| Crystal | Space group | observed | Theory | Result |
|---|---|---|---|---|
| C16H14AuI3N2S4 | P2_1/m, No. 11 | - | r2SCAN+rVV10 | energy above the convex hull 180 meV per atom; E_coh 4.68 eV/atom; density 2.84 g/cm3; ΔHf (incl. SOC) -0.022 eV/atom |
| Pt7SnGe2 | I4/mmm | - | DFT-r2SCAN | spectral width of the indefinite-permittivity range 0.00 eV; ⟨ε2^inter⟩ (800–2500 nm) 35 |
| Al2Co2FeHf2Ir | P-4m2, No. 115 | - | DFT-r2SCAN | elastic shear modulus 96.5 GPa; Young modulus 244 GPa; Poisson's ratio (μ) 0.26; density 11.4 g/cm3; bulk modulus 172 GPa; AU 0.18 |
| C2SSe3Y6 | C2/m, No. 12 | - | DFT-r2SCAN | C_abs/V of a small sphere in water (400–700 nm) 12 μm²/μm³; C_abs/V of a small sphere in water (700–1350 nm) 15 μm²/μm³ |
| La3Rh3Zn | Cmcm, No. 63 | - | DFT-r2SCAN | interband contribution to ε2 at 0.5 eV 72; interband contribution to ε2 at 0.75 eV 47; interband contribution to ε2 at 1 eV 37; interband contribution to ε2 at 1.25 eV 26; interband contribution to ε2 at 1.5 eV 23; interband contribution to ε2 at 2 eV 22 |
| CuSn4V | P4/mcc, No. 124 | - | DFT-r2SCAN | shortest Cu–Cu bond length 2.72 Å; shortest V–V bond length 2.72 Å; V–Sn nearest-neighbor distance 2.85 Å |
| BaGaPt2Zn | I-4m2, No. 119 | - | DFT-r2SCAN | mean Bader charge on barium atoms 1.31 e; mean Bader charge on platinum atoms -1.14 e; mean Bader charge on zinc atoms 0.44 e; mean Bader charge on gallium atoms 0.53 e |
| FeCoGaAl | I-4m2 | - | DFT-r2SCAN | calculated band gap 0.00 eV |
| C15H12N2O | P-1, No. 2 | - | r2SCAN+rVV10 | electron effective mass m* 5.10 m₀ |
| Er3Na3Te8Th | R-3m, No. 166 | - | r2SCAN+rVV10 | electron effective mass m* 0.51 m₀ |
| In2PtY6 | P-62m, No. 189 | - | DFT-r2SCAN | ΔEf -0.67 eV/atom |
| F6HgLiTl | P-31c, No. 163 | - | DFT-r2SCAN | electron effective mass m* 0.50 m₀ |
| BaMg6Sn4 | P-6m2, No. 187 | - | DFT-r2SCAN | interband contribution to ε2 at 0.5 eV 24; interband contribution to ε2 at 0.75 eV 36; interband contribution to ε2 at 1 eV 26; interband contribution to ε2 at 1.25 eV 18; interband contribution to ε2 at 1.5 eV 15; interband contribution to ε2 at 2 eV 27 |
| Rb3Co2Br8 | R-3m | - | r2SCAN+U+rVV10 | ΔEf -1.20 eV/atom |
| chalcopyrite ZnSiAs2 | I-42d | smallest direct gap = 2.12 eV (300 K, reflectance spectra), band gap = 1.7 eV (chalcopyrite, 300 K, direct) | DFT-HSE06 | calculated smallest direct band-gap energy Eg,dir 1.77 eV; calculated band gap with SOC 1.71 eV |
| BaCdP2Yb | Cmc2_1, No. 36 | - | r2SCAN+rVV10 | Fermi-level DOS projected onto Ba 5d orbitals (per eV per Ba atom) 0.013; Fermi-level DOS projected onto Yb 5d orbitals (per eV per Yb atom) 0.011; Fermi-level DOS projected onto Yb 4f orbitals (per eV per Yb atom) 0.94; Fermi-level DOS projected onto Cd 4d orbitals (per eV per Cd atom) 0.001; Fermi-level DOS projected onto P 3p orbitals (per eV per P atom) 0.009 |
| Al4CoLa | Pmma, No. 51 | - | DFT-r2SCAN | ⟨ε2^inter⟩ (800–2500 nm) 32 |
| Mn2CrGe | F-43m | - | DFT-r2SCAN | interband contribution to ε2 at 3 eV 12; interband contribution to ε2 at 5 eV 11 |
| SrMnAl3 | Pm-3m | - | DFT-r2SCAN | mean Bader charge on strontium atoms 1.30 e; mean Bader charge on manganese atoms -3.53 e; mean Bader charge on aluminum atoms 0.74 e |
| CoNSr2 | P4/mmm, No. 123 | - | DFT-HSE06 | calculated band gap 0.00 eV |
| YbZn2Sb2 | P-3m1 | - | r2SCAN+rVV10 | interband contribution to ε2 at 3 eV 22; interband contribution to ε2 at 5 eV 10 |
| Ni3PtY4 | Pmm2, No. 25 | - | DFT-r2SCAN | plasma energy 4.03 eV; rms band velocity at the Fermi level 4.18 ×10⁵ m/s; electrical resistivity times electron MFP 13.6 ×10⁻¹⁶ Ω m²; lowest plasma frequency ωp 2.63 eV; largest principal value of ωp 4.83 eV; resistivity × MFP along the best axis 9.68 ×10⁻¹⁶ Ω m² |
| Bi2InNiO6 | Pc, No. 7 | - | r2SCAN+U | Pugh ratio (K/G) 2.30; longitudinal acoustic velocity 4.90 km s⁻¹; speed of sound (transverse waves) 2.57 km s⁻¹; mean sound velocity vm 2.88 km s⁻¹; ΘD 366 K; theoretical minimum κL 1.0 W m⁻¹ K⁻¹ |
| BiTl8 | I4/mmm, No. 139 | - | DFT-r2SCAN | Fermi-level DOS projected onto Tl 6s orbitals (per eV per Tl atom) 0.095; Fermi-level DOS projected onto Tl 6p orbitals (per eV per Tl atom) 0.33; Fermi-level DOS projected onto Bi 6s orbitals (per eV per Bi atom) 0.051; Fermi-level DOS projected onto Bi 6p orbitals (per eV per Bi atom) 0.42 |
| As2Au3Ca8 | Cmmm, No. 65 | - | DFT-r2SCAN | interband contribution to ε2 at 3 eV 9.3; interband contribution to ε2 at 5 eV 5.1 |
| C12H11Cl3N3Ru | P-1, No. 2 | - | r2SCAN+rVV10 | ΔEf -0.16 eV/atom |
| Li2MnF4 | P4322 | - | r2SCAN+U shifted to the HSE06 gap | photon energy at which the direct absorption coefficient reaches 1 μm⁻¹ 6.41 eV; calculated energy difference ΔE (absorption onset minus band gap) 1.03 eV; photon energy at which the direct absorption coefficient reaches 10 μm⁻¹ 9.25 eV; direct-transition absorption coefficient α(589 nm) 0.00 per μm; ideal solar cell efficiency for a 0.5 μm thick absorber with direct absorption only 0.0 % |
| CH7F5N4Zr | Pnma, No. 62 | - | r2SCAN+rVV10 | energy above the convex hull 76 meV per atom; E_coh 4.47 eV/atom; density 2.46 g/cm3 |
| Ni8RhSe8 | Fm-3m, No. 225 | - | DFT-r2SCAN | saturation magnetisation μ_0M_s 0.099 T; degree of spin polarisation at the Fermi energy 43 % |
| AlFe5Mn2 | I4/mmm, No. 139 | - | DFT-r2SCAN | ΔEf -0.04 eV/atom |
| Pd8Sb2P | C2/m | - | DFT-r2SCAN | Fermi-level DOS projected onto Pd 4d orbitals (per eV per Pd atom) 0.28; Fermi-level DOS projected onto Sb 5s orbitals (per eV per Sb atom) 0.072; Fermi-level DOS projected onto Sb 5p orbitals (per eV per Sb atom) 0.43; Fermi-level DOS projected onto P 3p orbitals (per eV per P atom) 0.41 |
| In3GaN4 | Cm | - | r2SCAN shifted to the HSE06 gap | n(0) 2.60; ε_inf 6.76; refractive index n (λ = 589 nm) 2.56; long-wavelength refractive-index anisotropy 0.031; birefringence at 589 nm 0.097; photon energy at which the direct absorption coefficient reaches 1 μm⁻¹ 1.07 eV |